Simulation summary

gaseous Fe(CO)3(PF3), name: tricarbonyl(trifluorophosphine)iron by ωB97M-V//ωB97X-D3(BJ) (remark: not checked against measurements; the double hybrid and the other functionals disagree; a ground state's spin is unsure) → vertical electron affinity 1.53 eV